Calculated properties

Within DFT-r2SCAN, HfScPTe (R3m) is found to have a shear modulus of 56.5 GPa, a Young's modulus of elasticity of 141 GPa, a Poisson's coefficient ν of 0.25, a volumetric mass density of 7.44 g cm⁻³, a bulk modulus of 95.0 GPa and a universal elastic anisotropy index of 0.30.

Within DFT-r2SCAN, ordered Hf₀.₇₅Zr₀.₂₅Al₂ (R3m) is found to have a spectral reflectance R(λ) at 450 nm of 59 %, a spectral reflectance R(λ) at 550 nm of 60 %, a spectral reflectance R(λ) at 633 nm of 59 % and a spectral reflectance R(λ) at 650 nm of 59 %.

SnInScI₆ (P312) was studied in r²SCAN + SOC, where its SOC-induced valence-band spin splitting equals 190 meV, its valence-band spin-splitting strength αv equals 0.61 eV Å and its SOC-induced conduction-band spin splitting equals 33 meV.

Within DFT-r2SCAN, SnPdTi₂ (P4/mmm) is found to have an imaginary dielectric function ε2 (interband only) at 3 eV of 11 and an imaginary dielectric function ε2 (interband only) at 5 eV of 9.7.

InZn₂Mg₂ (P4/mbm) was studied in DFT-r2SCAN, where its volume equals 19.5 A^3/atom.

SrZnSnP₂O₈ (P1̄) was studied in DFT-r2SCAN, where its me* equals 2.40 m_0.

Fe₄ErB (P6/mmm) was studied in DFT-r2SCAN, where its Er 5d partial density of states at the Fermi level per eV per Er atom equals 0.26, its Fe 3d partial density of states at the Fermi level per eV per Fe atom equals 0.36 and its B 2p partial density of states at the Fermi level per eV per B atom equals 0.20.

ordered Ba₂Ge₀.₅Si₀.₅ (R3̄m) was studied in DFT-r2SCAN, where its bulk modulus divided by modulus of rigidity equals 1.88, its longitudinal elastic wave velocity (vl) equals 3.01 km/s, its transverse wave speed cT equals 1.68 km/s, its average sound speed v_avg equals 1.87 km/s, its θ_Debye equals 159 K and its minimum lattice contribution to the thermal conductivity equals 0.29 W/(m·K).

Ir₆VTi₅ (Immm) was studied in DFT-r2SCAN, where its plasma energy equals 3.02 eV, its rms Fermi velocity ⟨v_F²⟩^(1/2) equals 3.56 ×10⁵ m/s, its ρλ equals 21.2 ×10⁻¹⁶ Ω m², its lowest Drude plasma frequency equals 2.56 eV, its maximum plasma frequency equals 3.73 eV and its ρ0λ along the best axis equals 12.7 ×10⁻¹⁶ Ω m².

Within r²SCAN+rVV10 shifted to the HSE06 gap, Y₂CClF (P3m1) is found to have a long-wavelength limit of the optical refractive index n∞ of 2.46, an ion-clamped dielectric constant of 6.07, an index of refraction at 589 nm of 3.09, a long-wavelength birefringence of 0.216, a birefringence at 589 nm of 0.822 and a direct absorption onset at α = 1 μm⁻¹ of 2.15 eV.

Within DFT-r2SCAN, SrCa2WO6 (R-3) is found to have an average Bader volume per Sr atom of 16.7 Å3, an average Bader volume per Ca atom of 12.6 Å3, an average Bader volume per W atom of 8.6 Å3 and an average Bader volume per O atom of 15.2 Å3.

ordered Cs₀.₅Rb₀.₅CaP (P4mm) was studied in r²SCAN+rVV10, where its E_above_hull equals 4 meV per atom, its cohesive energy (E_coh) equals 3.18 eV atom⁻¹ and its volumetric mass density equals 3.00 g cm⁻³.